Task: estimate the DFT (PBEsol) result for Cd4As2Se (P-6m2, #187).
Answer: average volume per atom 28.6 Å3/atom